[HSE06 hybrid DFT] Mg4Ag3Ge (magnesium silver germanide) (space group No. 166): N(E) within ~0.4 eV of E_F = 0.239 states/eV per atom
[DFT (PBEsol)] PbCd4Te5 (lead cadmium telluride) (space group No. 44), (100) surface, d_slab = 6.9 Å: E_vac − E_CBM = 3.78 eV